crystal & space group & system & method & remark & result & lab value \\
\hline
SbB$_{3}$N$_{4}$ & P$\bar{4}$m2 & - & GFN1-xTB (tight binding) & - & lowest zone-center optical phonon frequency (negative if imaginary) 77.69 cm⁻¹ & - \\
HgZn$_{2}$SSe$_{2}$ & P3m1 & - & Stillinger-Weber (force field) & - & compression modulus 68 GPa & - \\
YScO2S & P4mm & - & GGA-PBEsol & - & calculated lowest direct band-gap energy E$_{dir}$ 3.230 eV & - \\
MgAgP & P4/nmm & - & WC & doubtful: it includes the strain energy of another functional's geometry & formation energy from the elements -0.31 eV atom⁻¹ & - \\
Li$_{2}$BaCaAs$_{2}$ & P$\bar{3}$m1 & - & GGA-PBEsol & - & effective mass of electrons 0.42 m₀ & - \\
MoGeO$_{2}$ & R$\bar{3}$m & uniaxially strained by -3% along [11$\bar{2}$0], zero transverse strain & r²SCAN & - & lowest zone-center optical phonon frequency (negative if imaginary) 81.12 cm⁻¹ & - \\
tetragonal scheelite bismuth vanadate & I4$_{1}$/a & (001) biaxial strain, ε = +1% & GGA-PBEsol & - & static dielectric constant 60.2 & unstrained BiVO4 (monoclinic scheelite): static permittivity = 68 (ceramic, at microwave frequency) \\
antiperovskite Sr3SnO & Pm-3m & - & LDA & without LO-TO splitting & highest phonon wavenumber at q = 0 (without LO–TO splitting) 266 cm⁻¹ & - \\